| crystal | case | theory | remark | segregation energy from its most stable form, which pushes one Ni off its site into an interstice, in bulk NiSi (negative if bound) (most stable site) [eV] |
|---|---|---|---|---|
| interstitial O at the (101) twin boundary in MnP-type NiSi | one solute atom per 1.01 nm² | DFT (PBEsol) | not checked against measurements | -1.75 |